HSE06 run on Al3GaSb4 (Pmm2), Sb_Al⁰ (site 2 of 2), 32-atom cell (remark: doubtful) finished: theoretical widest DOS gap near the Fermi level EF = 0.401 eV
MS-PBEl run on SrNbIr (P4/nmm), (100) surface, 6.8 Å film finished: work function Φ = 3.14 eV
LDA run on Al2GeS (I-42d) finished: average electron effective mass = 0.32 m_0
PBEsol run on Al6CuCo5 (Cmmm), V_Co⁰ (site 2 of 3), 36-atom cell, from the pure elements finished: E_f = 1.11 eV
SG4 run on MgCaS2 (Cmcm), (001) face, 8.2 Å film finished: ionization energy = 5.00 eV
PET-OMat-S+D3(BJ) (machine-learned potential) run on SiSn (I-4), As substituting for Si (next to 4 Si), 1 in 15 finished: ΔE_sub = 0.40 eV
MGGAC run on V3SrO7 (Pmmn) finished: maximum site-projected spin moment = 1.039 Bohr magnetons
optB86b-vdW run on Zn4AgBa2Ge3 (P-4m2), V_Ag⁰, 40-atom cell finished: density of states within about 0.4 eV of the Fermi energy = 0.324 states/eV per atom
r2SCAN+rVV10 run on rhombohedral antimony telluride (R-3m), Ni_Sb, 1 in 14 (remark: doubtful: the moment doesn't fit the electron count, so bands are partly filled on this k-mesh) finished: total spin moment per cell = 1.746 Bohr magnetons, maximum site-projected spin moment = 1.188 Bohr magnetons
PBEsol run on Sn6Au3Pd (P21/c), (001) face, 19.2 Å film (remark: doubtful: the cells may differ in a second way, such as a distortion that only some of them made, so their differences needn't come from the stated change) finished: work function Φ = 4.17 eV
r²SCAN run on Zn5Rh5Sr2 (Pmmm), B_i⁰, 24-atom cell, from the pure elements finished: E_f = 0.25 eV
PBEsol run on AgPd2Hf (P4/mmm), (110) face, 4.8 Å film finished: surface energy = 1.48 J/m2
LDA run on Al7Zn2 (P-31m), (10-10) face, 16.9 Å film (remark: doubtful: it includes the strain energy of another functional's geometry) finished: surface energy = 1.04 J/m2
LDA run on bromargyrite (silver bromide), (001) face, 14.2 Å film finished: theoretical Eg^dir = 1.941 eV; vs experiment: bulk AgBr (phase not stated): smallest direct gap 4.44 eV (4.2 K, exciton peak plus binding energy, optical absorption)
HISS run on Pd3Ge (Pnma), (010) surface, 7.8 Å film (remark: doubtful: it includes the strain energy of another functional's geometry) finished: surface energy = 1.50 J/m2
r2SCAN+SOC run on Cu3Ni (P4/mmm), (110) face, 3.5 Å film finished: maximum site-projected spin moment = 0.692 Bohr magnetons, largest magnitude of the atomic orbital moment μL = 0.069 Bohr magnetons
GAM run on calcium metavanadate (CaV2O6) (C2/m), Ta_Ca, 25% Ta (remark: doubtful: the moment doesn't fit the electron count, so bands are partly filled on this k-mesh) finished: total spin moment per cell = 2.31 Bohr magnetons, maximum site-projected spin moment = 0.569 Bohr magnetons
r2SCAN+D4 run on ZnAl2Se4 (P-42m), neutral Al vacancy, 56-atom cell, from the pure elements (remark: doubtful: it includes the strain energy of another functional's geometry) finished: E_f = 4.67 eV
BLYP run on BaAgF6 (R-3m), (11-20) surface, 3.8 Å film finished: density of states within about 0.2 eV of the Fermi energy = 0.294 states/eV per atom
HSE06 run on HfRhAs (Pnma) finished: density of states within about 0.4 eV of the Fermi energy = 0.136 states/eV per atom
TM run on Ga2Mg2S2Se3 (P-3m1), 2D form, 2 layers finished: harmonic average of the effective mass of holes over crystal directions = 0.396 m_0
HSE06 run on MgZnO2 (C222), neutral Zn vacancy (site 1 of 2), 24-atom cell finished: theoretical widest DOS gap near the Fermi level EF = 1.533 eV, theoretical electronic gap between occupied and empty levels = 1.533 eV, total spin moment per cell = 2 Bohr magnetons, maximum site-projected spin moment = 0.477 Bohr magnetons; vs experiment: Mg0.5Zn0.5O (alloy): band gap 4.5 eV (film, metastable solid solution)
r2SCAN+D3(BJ)+SOC run on Mo6Ta5Zr (Immm), (001) face, 13.6 Å film finished: work function Φ = 4.74 eV
r²SCAN run on LaKSiSe4 (P21), Bi_Si, 1 in 4 finished: ΔE_sub = 2.58 eV